Simulation summary

1. the transition state of the gas-phase ligand exchange MoF6 + In(CH3)3 → Mo(CH3)F5 + In(CH3)2F, singlet path: ωB97X-V forming In–F bond length 2.35 angstrom, Mayer bond order of the incipient In···F bond 0.11